1. B3 beryllium sulphide: MACE-MPA-0+D3(BJ) (machine-learned potential) energy relative to the wurtzite structure -17.96 meV/atom